Computed values

formula; system; theory; remark; result
thermal ALD of Ru on Ru(0001) from Ru(Me-amd)2(CO)2, then N2O; doses: 10 Pa for 2 s then 100 Pa for 10 s, with 5 s purges, Me-amd: N,N'-dimethylacetamidinate; a mean-field microkinetic model on RPBE//rev-vdW-DF2 (worse than guessing on published processes); "this model missed its lab check; the model has no sink for the precursor's carbon, so any that stays limits growth; no growth of Ru; that may be false, as this functional puts deposition too far uphill"; "net Ru GPC at 100 °C 0.00 atoms/nm²; net Ru GPC at 200 °C 0.00 atoms/nm²; net Ru GPC at 300 °C 0.00 atoms/nm²; net Ru GPC at 400 °C -0.013 atoms/nm²"
thermal ALD of RuSi on Ru/Si-terminated CsCl-type RuSi(110) from [RuCl2(CO)3]2, then SiH2Cl2; doses: 10 Pa for 2 s then 100 Pa for 10 s, with 5 s purges; a mean-field microkinetic model on optB88-vdW//rev-vdW-DF2 (worse than guessing on published processes); "this model missed its lab check; growth from the precursor alone may be false; the model has no sink for the precursor's carbon, so any that stays limits growth; some by-products' volatility is assumed; self-limited growth, off the film's composition; the amount may depend on the film's assumed reach"; "net Ru GPC at 200 °C 13 atoms/nm²; net Si GPC at 200 °C 19 atoms/nm²; net Ru GPC at 300 °C 22 atoms/nm²; net Si GPC at 300 °C 32 atoms/nm²"